Y3Mg2Os in Cmmm, (100) surface
functional: DFT (r2SCAN)
surface energy σ: 1.07 J/m²

SnBr2 in Pnma, (100) surface
functional: r2SCAN+rVV10
surface energy σ: 0.17 J/m²

MgSiAsP (20-1) in Cc
functional: DFT (r2SCAN)
surface energy σ: 0.82 J/m²

HoScOs (201) in Pnma
functional: DFT (r2SCAN)
surface energy σ: 1.33 J/m²

wurtz-stannite Cu2MgSiSe4 (010)
functional: DFT (r2SCAN)
surface energy σ: 0.21 J/m²

Nd4InTe3 (001) in I4/mmm
functional: DFT (r2SCAN)
surface energy σ: 0.56 J/m²

Zr4CuAl (211) in I422
functional: DFT (r2SCAN)
surface energy σ: 1.78 J/m²

Tb2RhAl3 (21-30) in P63/mmc
functional: DFT (r2SCAN)
surface energy σ: 1.41 J/m²

RbSbBrF3 (01-1) in P-1
functional: r2SCAN+rVV10
surface energy σ: 0.24 J/m²

CuMg14AlO16 (010) in Pmmm
functional: DFT (r2SCAN)
surface energy σ: 0.98 J/m²

GeCl (0001) in R-3m
functional: DFT (r2SCAN)
surface energy σ: 0.02 J/m²

Mg3Al2Se6 (11-20) in R3
functional: r2SCAN+rVV10
surface energy σ: 0.54 J/m²

HfMnCo4 (210) in F-43m
functional: DFT (r2SCAN)
surface energy σ: 2.63 J/m²

LaSnBO5 (11-20) in P31
functional: DFT (r2SCAN)
surface energy σ: 0.86 J/m²

ZnGaAlO4 (013) in Imma
functional: DFT (r2SCAN)
remark: may be polar
surface energy σ: 1.73 J/m²

CaZn2O3 (110) in Immm
functional: DFT (r2SCAN)
surface energy σ: 1.06 J/m²